Simulation summary

Task: estimate the r2SCAN result for HgMg3Se2Te2 [P3m1] (constrained to the Cd3HgSe2Te2 lattice).
Answer: mean nearest-neighbour (NN) spacing 2.708 Å and mean distance d_avg of the 4 nearest atoms from the Mg site 2.741 Å

Q: What does r2SCAN give for indium gallium aluminum nitride (In3GaAlN5) [R3m]?
A: The average volume per atom is 13.7 A^3/atom.